Simulation summary

Pb2SnS2Te (space group Immm), -1.5% biaxial strain in the (001) plane | PBE | volume per atom 28.3 A^3/atom
S4VW (space group P-6m2), under biaxial strain of +0.5% in the (0001) plane | PBE+D3(BJ) | volume per atom 17.1 A^3/atom